DFT results

r²SCAN+rVV10 predicts that amorphous Nb50La30Al20 oxide (remark: a learned potential made the glass) has a density of 4.949 g/cm³, a Young's modulus of 72.2 GPa, a mean coordination of the cations of 5.92, a mean bond length of 2.148 Å and a formation energy of -3.22 eV/atom.
r²SCAN+rVV10 gives a-HfLuOxNy (Hf:Lu = 88:12, O:N = 50:50) (remark: a learned potential made the glass) a density of 10.03 g/cm³, a Young's modulus of 162 GPa, a mean coordination of the cations of 5.85, a mean bond length of 2.153 Å and a formation energy of -2.71 eV/atom.